CsSrCO₃F [P-6m2, #187]; r2SCAN; calculated minimum direct energy gap: 4.883 eV
ordered Ta₁.₅Nb₀.₅CN [Pmm2, #25]; PBEsol; elastic Debye temperature θ_D: 580.4 K
BaSr2Cu [P4mm]; OFR2; calculated energy gap: 0.00 eV
LaY₂LuO₆ [P3m1, #156], -0.5% equibiaxial strain in (0001); r2SCAN; calculated minimum direct energy gap: 4.592 eV